DFT results

Crystal	Case	Theory	Remark	Result
a-HfO2 slab with 6.7 surface OH per nm²	reaction Hf(NMe2)4 → HfC8H24N4(H)* (in which the surface's O-H bond parts, with what it took from the surface in brackets; Hf(NMe2)4 = tetrakis(dimethylamido)hafnium) at a full inhibitor layer of hexamethyldisilazane (bound by SiMe3(NHSiMe3) + H* → SiC3H9* + SiC3H11N; 2.5 per nm²), less one molecule per cell,, A = 1.19 nm² per cell	r2SCAN+rVV10	one patch of a glass that a learned potential made	reacting N-H distance at the transition state 1.32 Å; reacting O-H distance at the transition state 1.20 Å
solid Sn(Me)3(OH)	chain structure, space group P21, an ordered model of a disordered crystal	PBE0-D4//rev-vdW-DF2	the same calculation in rev-vdW-DF2 missed its lab check on differences between like compounds; melting and decomposition are ignored; this method overstates metal-organics' vapor pressures, on average over tenfold	log10 of the vapor pressure in Pa (0 °C) 0.1; log10 of the vapor pressure in Pa (25 °C) 1.5; log10 of the vapor pressure in Pa (50 °C) 2.6; log10 of the vapor pressure in Pa (100 °C) 4.4; sublimation temperature at a vapor pressure of 1 Torr 312 K
dissociation of adsorbed O2 into 2 adsorbed O atoms on Ir(111) at an EtCp coverage of 1.9 nm⁻²	in-plane cell area 1.61 nm²	harmonic transition-state theory on RPBE//rev-vdW-DF2	any barrier to entering the layer is left out	log10 of the reaction probability per collision from the gas (300 °C, if the layer doesn't block it) 0.0
decomposition of chemisorbed or physisorbed Al(CH2CHCH2)Cl2 to surface-bound Al(CH2CHCH2)Cl and Cl on Al/Ir-terminated IrAl(110)	-	RPBE//rev-vdW-DF2	-	activation barrier from the adsorbed reactant 0.23 eV; energy of the transition state relative to the gas-phase reactant -1.18 eV